gas-phase ion-pair formation e⁻ + Mo(NtBu)H2 → MoH2⁻ + NtBu⁺ (rearranged) + e⁻ | ωB97M-V//ωB97X-D3(BJ) (remark: not checked against measurements; unsure, as CCSD(T) disagrees) | Eth (thermochemical, 0 K) 9.37 eV
gas-phase reaction S(OEt)2 → SH(OEt) + MeCHO | transition-state theory on CCSD(T)//PBE0-D3(BJ) (remark: not checked against measurements) | log10 k∞ (s⁻¹) at 200 °C -11.1 | log10 k∞ (s⁻¹) at 300 °C -6.8 | log10 k∞ (s⁻¹) at 400 °C -3.8
gas-phase reaction Hf(NHMe)(OMe)3 → Hf(OMe)3 + NHMe | ωB97M-V//PBE0-D3(BJ) (remark: not checked against measurements) | bond dissociation enthalpy, ΔH_298 396.4 kJ mol⁻¹ | ΔrG (298 K, 1 bar) 338 kJ mol⁻¹ | ΔrG (500 K, 1 bar) 295 kJ mol⁻¹ | ΔrG (700 K, 1 bar) 253 kJ mol⁻¹
Cl on Sb's site in free-standing monolayer antimonene (buckled honeycomb) | HSE06 hybrid DFT (remark: the same atoms are lower as another defect; such values missed their lab check) | (0/1+) defect level above the top of the valence band -0.31 eV | (0/1+) defect level below the bottom of the conduction band 2.11 eV | position of the +1/0 defect transition level relative to E_vac -5.55 eV | (1-/0) defect level above the top of the valence band 1.55 eV | (1-/0) defect level below the bottom of the conduction band 0.25 eV | position of the 0/-1 defect transition level relative to E_vac -3.69 eV
In-Ga-Zn oxide (amorphous, 10:1:1 metal atomic ratio), O vacancy (charge +1; the missing O was bonded to 3 In and 1 Zn; nearest metals In at 2.2 Å, In at 2.2 Å, Zn at 2.7 Å, In at 2.8 Å and Zn at 3.7 Å) | HSE06 hybrid DFT (remark: not checked against measurements; a learned potential made the glass) | Eq − ½(E_(q−1) + E_(q+1)) (> 0: charge state q never stable) 1.20 eV
gas-phase reaction Zr(OtBu)4 + H2O → Zr(OH)(OtBu)3 + tBuOH | PBE0-D3(BJ) | transition-state imaginary wavenumber (magnitude) 785 cm^-1 | d(O-H) of the breaking bond in the transition state 1.186 Å | d(Zr-O) of the breaking bond in the transition state 2.175 Å | O-H distance of the forming bond at the TS 1.214 Å | Zr-O distance of the forming bond at the TS 2.243 Å
amorphous Ga2O3, Ga atom (bonded to 4 O; 3.77 Å from the defect) at an O vacancy (charge 0; the missing O was bonded to 4 Ga; nearest metals Ga at 1.4 Å, Ga at 2.0 Å, Ga at 2.1 Å, Ga at 2.2 Å and Ga at 3.4 Å) | HSE06 on r2SCAN geometries (remark: such values missed their lab check; a learned potential made the glass) | quadrupole interaction constant C_Q of the ⁷¹Ga nucleus 19.7 MHz
amorphous form of InGaZnO₄, O atom (of a hydroxyl; neighbours Zn at 2.00 Å (which has 4 O), In at 2.17 Å (5 O); H at 0.970 Å; 0.97 Å from the defect) at interstitial H (charge +1; as a hydroxyl; nearest metals Zn at 2.4 Å, Ga at 2.5 Å, In at 2.8 Å, In at 2.9 Å and Zn at 2.9 Å) | LAK with a full core hole on r2SCAN geometries (remark: such values missed their lab check; a learned potential made the glass; includes a lasting rearrangement of the glass) | O K-edge NEXAFS onset shift referenced to the same atom without the defect 1.27 eV | O K-edge XAS spectral centroid relative to that of the same atom in the absence of the defect 0.47 eV
Si-terminated IrSi(011) slab with one As atom substituted for Si in its uppermost atomic plane, b < a < c setting | rev-vdW-DF2 | z(As) − z(top atoms of clean surface) 0.42 Å | As displacement from the ideal lattice site 0.42 Å | closest arsenic–iridium contact distance 2.55 Å | closest arsenic–silicon contact distance 2.78 Å | AIM atomic charge q_As 0.17 e | maximum relaxation distance of any host atom 0.12 Å
wurtzite AlN, Au on the Al site (AuAl), net charge -2 per defect, number density 1 x 10^20/cm^3, scattering by free charge carriers excluded | PBEsol (partly with r2SCAN force constants) + T-matrix and Boltzmann transport (remark: the same calculation in r2SCAN missed its lab check on dopants that give free carriers; the defect's scattering is probably a little low; from a small supercell, whose images affect the defect strongly; rough, as an atom is too loosely held to be harmonic) | average phonon-defect scattering rate at 2 THz due to force-constant changes only 2.2 ns⁻¹ | average phonon-defect scattering rate at 3 THz due to force-constant changes only 15 ns⁻¹ | average phonon-defect scattering rate at 4 THz due to force-constant changes only 24 ns⁻¹ | average phonon-defect scattering rate at 6 THz due to force-constant changes only 110 ns⁻¹ | average phonon-defect scattering rate at 8 THz due to force-constant changes only 150 ns⁻¹ | average phonon-defect scattering rate at 12 THz due to force-constant changes only 150 ns⁻¹
α-quartz SiO₂ in P3₂21, no. 154, Si self-interstitial (Siᵢ), μ_tot(q = +2) = 0 μB, μ_tot(q = +1) = 1 μB, q = +1 in a metastable atomic configuration | DD-r2SCAN + one-dimensional multiphonon theory with HSE06 coupling (remark: one vibration describes it poorly; other routes probably dominate; depends on where the coupling is taken; such values missed their lab check badly, and real capture can be far faster) | direct MPE electron capture cross section at 300 K (initial charge +2) 1.3e-20 cm²
coherently strained Cu on Re(0001), 2 ML coverage | r2SCAN+rVV10 | surface work function 4.26 eV | nearest-neighbour distance between first-layer atoms and substrate Re atoms 2.66 Å | net atomic charge from Bader analysis, per first-layer atom 0.00 e | magnitude of the Hirshfeld spin moment per top-layer atom 0.00 μ_B | top-layer d-band center, εd − EF -2.43 eV
reaction Rh(MeCp)* + O* → Rh* + cyclo[C(CH3)(O)CHCHCHCH]* on Rh(111) | rev-vdW-DF2 (remark: this method missed its lab check; the saddle is only one stage's, and another may be higher; a much lower path may exist; DFT didn't follow the whole path) | ETS − EIS, with the reactants adsorbed separately as the initial state 2.06 eV
the second transition state in the aqueous cleavage of the Si-N bond of Si(NHSiH3)F2-NHSiH3 (a cluster model of silicon nitride) by HF2⁻, 3 further explicit waters, etchant at 1 mol/L, associative path; at this point: 2 H transfers | ωB97M-V/SMD//B3LYP-D4 | Si-N WBO (bond to leaving group) 0.79 | intrinsic atomic orbital (IAO) charge on the Si center 1.92 e | q_IAO(leaving N) -1.19 e
rutile TiO2, (100) film at +0.5% biaxial strain, space group Pnnm, the ideal rutile cell's axes, single domain at 0 K and fixed strain | DFT-LDA (remark: the same calculation in r2SCAN+rVV10 missed its lab check; undoped rutile TiO2 comes out much too soft) | through-thickness large-signal dielectric constant κ for a ±1 MV/cm field swing 184 | electric-field-induced polarisation normal to the film plane at 1 MV/cm 16.25 μC/cm2 | energy stored per unit volume at a through-thickness field of 1 MV/cm 7.77 J/cm³
In-Ga-Zn oxide (amorphous, 3:1:1 metal atomic ratio), O atom (bonded to 2 In and 1 Ga; 2.78 Å from the defect) at interstitial H (charge +1; as a hydroxyl; nearest metals Zn at 2.4 Å, In at 2.6 Å, Ga at 2.7 Å, In at 3.1 Å and In at 3.1 Å) | r2SCAN meta-GGA (remark: not checked against measurements; a learned potential made the glass; without the cell's charged background, about 0.2 eV higher per unit of positive charge; with the core hole its sign may differ) | initial-state ΔBE(O 1s) vs. the O mean in the defect-free film 0.02 eV | initial-state O 1s core-level binding energy shift relative to the same atom in the defect-free structure 0.06 eV